Simulation summary

crystal & symmetry & case & theory & remark & result \\
\hline
monoclinic Ti$_{5}$ZnGa$_{2}$ & C2/m & point defect Hg$_{\mathrm{Zn}}$, site fraction 1/4 & r²SCAN & - & cell parameter a 5.676 Å; b 5.675 Å; length of lattice vector c 8.425 Å; mean dopant–neighbour distance over the 12 closest atoms 2.902 Å; change in cell volume per atom 1.138 % \\
orthorhombic TiV$_{2}$Ir & Ama2 & (110)-oriented surface, d$_{slab}$ = 3.9 Å & GGA-PBEsol & - & E$_{vac}$ − E$_{F}$ 3.87 eV \\
tetragonal Fe$_{4}$Cu$_{2}$Al$_{3}$Ga$_{3}$ & I4/mmm & - & SevenNet-0 (machine-learned potential) & doubtful: it relaxed to a cell whose proportions differ from the given one's by over 8% & bulk modulus B$_{0}$ 117 GPa \\
Co5Pt6Cu & Cmmm & (010) surface, 5.7 Å film & GGA-PBEsol & - & magnetic moment per atom 1.05 μ_B/atom \\
cubic Mg$_{2}$Sc$_{6}$O & Fm$\bar{3}$m & point defect Li$_{\mathrm{Mg}}$, site fraction 1/8 & r²SCAN & - & cell parameter a 9.087 Å; mean dopant–neighbour distance over the 12 closest atoms 3.206 Å; change in cell volume per atom -0.307 % \\
monoclinic Au$_{2}$Cu$_{3}$Al$_{2}$ & C2/m & - & PET-OMAD-S (machine-learned potential) & - & modulus of rigidity (Hill average) 42.46 GPa; VRH Young's modulus 115.4 GPa; ν (Hill average) 0.359; v$_{L}$ (polycrystal) 4.207 km/s; S-wave velocity of the polycrystalline material 1.973 km/s; Debye characteristic temperature from elastic data 275.1 K \\
Bi2Sb2S2Te3Se & Cm & - & rev-vdW-DF2 & - & m$_{h}$* (harmonic average over directions) 0.301 mₑ; formation energy referenced to the Cm phases of BiSbSTe$_{2}$ and BiSbSSe$_{2}$ 12.31 meV atom⁻¹ \\
tetragonal TaMoN & P4/nmm & point defect Ag$_{\mathrm{Mo}}$, 12.5% Ag-doped & GGA-PBEsol & - & density of states N(E) averaged over approximately E$_{F}$ ± 0.4 eV 0.386 states/eV per atom \\